Computed values

Task: estimate the HSE06+MBD-FI (on r²SCAN+D4's structures) result for Nb3Te2 (space group I4/mmm) (scheme: MBD-FI, parts: layers).
Answer: exfoliation energy in HSE06+MBD-FI 32.48 meV/Å²